[rev-vdW-DF2] Al-terminated Al₃Ta(110) with an adlayer of N atoms, surface cell area 1.4 nm² (remark: the surface itself rearranges; lies above a mixture of thinner and denser layers in rev-vdW-DF2): work function (4.3 per nm²) = 4.04 eV, work function (6.5 per nm²) = 4.23 eV
[rev-vdW-DF2//r2SCAN+rVV10] Ru(0001) slab with a (2×2) O_hcp adlayer at ¼ ML and 4.0 added Cl adatoms per nm², 1.01 nm² surface cell (remark: a rebuilt layer, which a real surface needn't reach; r2SCAN+rVV10 missed its lab check on level shifts): work function = 5.35 eV, change in work function from the unmodified surface = -0.09 eV
[r2SCAN+rVV10] fully strained (unrelaxed in-plane) epitaxial Au layer on Nb(110), 3 ML film: work function = 5.23 eV, shortest distance from the first layer to substrate Nb = 2.81 Å, Bader charge per atom of the first layer = -0.41 e, magnitude of the top layer's Hirshfeld spin moment per atom = 0.00 μB, top layer's d-band centre relative to the Fermi level = -3.51 eV
[PBEsol on rescaled r2SCAN geometries] ruthenium aluminide (space group Pm3̄m, cubic), freestanding 0.78 nm thick membrane with (111) surface orientation, made, 9 atomic layers, Al-terminated on both sides, ordered O adlayer of 6.5 atoms/nm² on the top surface (remark: this method missed its lab check on elements' work functions): work function (mean of the top and bottom faces) = 5.17 eV